Calculated properties

AgCuZnAl (P4mm) / DFT (r2SCAN) / resistivity times mean free path, ρλ (in the basal plane): 10.89 10⁻¹⁶ Ω m² / resistivity times mean free path, ρλ (along c): 14.40 10⁻¹⁶ Ω m²
BaCu2GaGe (I-4m2) / DFT (PBEsol) / resistivity times mean free path, ρλ (in the basal plane): 10.01 10⁻¹⁶ Ω m² / resistivity times mean free path, ρλ (along c): 26.78 10⁻¹⁶ Ω m² / Poisson's ratio (Hill average): 0.302 / longitudinal speed of sound in a polycrystal: 3.765 km/s / transverse speed of sound in a polycrystal: 2.006 km/s / elastic Debye temperature: 246.9 K
YNiP₂ (yttrium nickel phosphide) (I4̄m2) / SOGGA11 / resistivity times mean free path, ρλ (in the basal plane): 17.76 10⁻¹⁶ Ω m² / resistivity times mean free path, ρλ (along c): 14.45 10⁻¹⁶ Ω m²
HfNb₂CN₂ (I4mm) / DFT (PBEsol) / resistivity times mean free path, ρλ (in the basal plane): 5.545 10⁻¹⁶ Ω m² / resistivity times mean free path, ρλ (along c): 78.54 10⁻¹⁶ Ω m² / Poisson's ratio (Hill average): 0.261 / longitudinal speed of sound in a polycrystal: 7.184 km/s / transverse speed of sound in a polycrystal: 4.085 km/s / elastic Debye temperature: 606.9 K